Calculated properties

## tetragonal BaMgIrIn2 (P4/mmm, no. 123)
r2SCAN meta-GGA results
electric field gradient Vzz at Ba: 0.79 ×10²¹ V/m²
EFG asymmetry parameter η at the Ba site: 0.00
magnitude of the Ba quadrupole coupling constant: 4.52 MHz
highest Ba NQR frequency: 2.26 MHz
electric field gradient Vzz at Mg: -4.77 ×10²¹ V/m²
EFG asymmetry parameter η at the Mg site: 0.00

## trigonal Ti6Pb2O (P-3m1, no. 164)
r2SCAN meta-GGA results
electric field gradient Vzz at Ti: -3.60 ×10²¹ V/m²
EFG asymmetry parameter η at the Ti site: 0.71
magnitude of the Ti quadrupole coupling constant: 21.5 MHz
highest Ti NQR frequency: 4.36 MHz
electric field gradient Vzz at Pb: -2.24 ×10²¹ V/m²
EFG asymmetry parameter η at the Pb site: 0.10

## rhombohedral LaMg2Zn2In2 (R-3m, no. 166)
r2SCAN meta-GGA results
electric field gradient Vzz at La: 1.27 ×10²¹ V/m²
EFG asymmetry parameter η at the La site: 0.00
magnitude of the La quadrupole coupling constant: 6.35 MHz
highest La NQR frequency: 1.36 MHz
electric field gradient Vzz at Mg: -0.68 ×10²¹ V/m²
EFG asymmetry parameter η at the Mg site: 0.00

## tetragonal CoRh4ZnGa2 (P4/mmm, no. 123)
r2SCAN meta-GGA results
electric field gradient Vzz at Zn: -0.10 ×10²¹ V/m²
EFG asymmetry parameter η at the Zn site: 0.00
magnitude of the Zn quadrupole coupling constant: 0.304 MHz
highest Zn NQR frequency: 0.091 MHz

## monoclinic ZnNiScO4 (C2/c, no. 15)
r2SCAN+U results
electric field gradient Vzz at Zn: 0.94 ×10²¹ V/m²
EFG asymmetry parameter η at the Zn site: 0.59
magnitude of the Zn quadrupole coupling constant: 2.76 MHz
highest Zn NQR frequency: 0.782 MHz
electric field gradient Vzz at Ni: -3.57 ×10²¹ V/m²
EFG asymmetry parameter η at the Ni site: 0.18

## tetragonal SrCa2Mg2 (P4/mbm, no. 127)
r2SCAN meta-GGA results
electric field gradient Vzz at Sr: 1.96 ×10²¹ V/m²
EFG asymmetry parameter η at the Sr site: 0.00
magnitude of the Sr quadrupole coupling constant: 14.5 MHz
highest Sr NQR frequency: 2.41 MHz
electric field gradient Vzz at Ca: 1.11 ×10²¹ V/m²
EFG asymmetry parameter η at the Ca site: 0.79

## monoclinic LiCaMgSiN3 (C2/m, no. 12)
r2SCAN meta-GGA results
electric field gradient Vzz at Li: -0.29 ×10²¹ V/m²
EFG asymmetry parameter η at the Li site: 0.88
magnitude of the Li quadrupole coupling constant: 0.283 MHz
highest Li NQR frequency: 0.159 MHz
electric field gradient Vzz at Ca: -2.81 ×10²¹ V/m²
EFG asymmetry parameter η at the Ca site: 0.28

## ZrCoIn5 (P4/mmm)
r2SCAN meta-GGA results
electric field gradient Vzz at Zr: -1.59 ×10²¹ V/m²
EFG asymmetry parameter η at the Zr site: 0.00
magnitude of the Zr quadrupole coupling constant: 6.75 MHz
highest Zr NQR frequency: 2.03 MHz
electric field gradient Vzz at Co: 0.99 ×10²¹ V/m²
EFG asymmetry parameter η at the Co site: 0.00

## tetragonal Rb2KRuOF5 (I4mm, no. 107)
r2SCAN meta-GGA results
electric field gradient Vzz at O: 4.30 ×10²¹ V/m²
EFG asymmetry parameter η at the O site: 0.00
magnitude of the O quadrupole coupling constant: 2.66 MHz
highest O NQR frequency: 0.799 MHz

## tetragonal YMg4Zn2 (P42/mnm, no. 136)
r2SCAN meta-GGA results
electric field gradient Vzz at Y: -1.01 ×10²¹ V/m²
EFG asymmetry parameter η at the Y site: 0.17
electric field gradient Vzz at Mg: 0.65 ×10²¹ V/m²
EFG asymmetry parameter η at the Mg site: 0.07
magnitude of the Mg quadrupole coupling constant: 3.14 MHz
highest Mg NQR frequency: 0.941 MHz

## monoclinic Sr8Ga2O (C2/m, no. 12)
r2SCAN+rVV10 results
electric field gradient Vzz at Ga: 1.82 ×10²¹ V/m²
EFG asymmetry parameter η at the Ga site: 0.69
magnitude of the Ga quadrupole coupling constant: 7.52 MHz
highest Ga NQR frequency: 4.05 MHz
electric field gradient Vzz at O: -3.69 ×10²¹ V/m²
EFG asymmetry parameter η at the O site: 0.54

## tetragonal Ni4Rh4Pt (I4/mmm, no. 139)
r2SCAN meta-GGA results
electric field gradient Vzz at Ni: 1.73 ×10²¹ V/m²
EFG asymmetry parameter η at the Ni site: 0.75
magnitude of the Ni quadrupole coupling constant: 6.77 MHz
highest Ni NQR frequency: 3.69 MHz
electric field gradient Vzz at Rh: -0.96 ×10²¹ V/m²
EFG asymmetry parameter η at the Rh site: 0.38

## LiSr3TcO6 (R-3c)
r2SCAN meta-GGA results
electric field gradient Vzz at Li: -0.121 ×10²¹ V/m²
EFG asymmetry parameter η at the Li site: 0.36
magnitude of the Li quadrupole coupling constant: 0.117 MHz
highest Li NQR frequency: 0.060 MHz
electric field gradient Vzz at Sr: -5.07 ×10²¹ V/m²
EFG asymmetry parameter η at the Sr site: 0.84

## orthorhombic La5YCu6 (Immm, no. 71)
r2SCAN meta-GGA results
electric field gradient Vzz at Y: 1.72 ×10²¹ V/m²
EFG asymmetry parameter η at the Y site: 0.48

## monoclinic ZrTi2TaN4 (P2/m, no. 10)
r2SCAN meta-GGA results
electric field gradient Vzz at Zr: -1.16 ×10²¹ V/m²
EFG asymmetry parameter η at the Zr site: 0.22
magnitude of the Zr quadrupole coupling constant: 4.92 MHz
highest Zr NQR frequency: 1.46 MHz
electric field gradient Vzz at Ta: -2.18 ×10²¹ V/m²
EFG asymmetry parameter η at the Ta site: 0.88

## tetragonal Ti2CoCu (P4/mmm, no. 123)
r2SCAN meta-GGA results
electric field gradient Vzz at Ti: 0.96 ×10²¹ V/m²
EFG asymmetry parameter η at the Ti site: 0.47
magnitude of the Ti quadrupole coupling constant: 5.75 MHz
highest Ti NQR frequency: 1.20 MHz
electric field gradient Vzz at Co: -0.80 ×10²¹ V/m²
EFG asymmetry parameter η at the Co site: 0.00